At the PET-MAD-S 1.6 (machine-learned potential) level, BaRa<sub>2</sub>Sc<sub>3</sub>Si<sub>3</sub>H<sub>3</sub> in R3, No. 146 shows a bulk modulus K of 38 GPa.
According to PBEsol, Pb<sub>3</sub>Sn<sub>3</sub>Se<sub>2</sub>Te<sub>4</sub> in C2/m, No. 12 has a formation energy from the elements of -0.4 eV/atom.